DFT results

rVV10 run on downeyite (selenium(IV) oxide), -3% biaxial strain in the (001) plane finished: energy relative to the unstrained cell = 5.913 meV/atom, mean in-plane stress, positive in tension = -2.290 GPa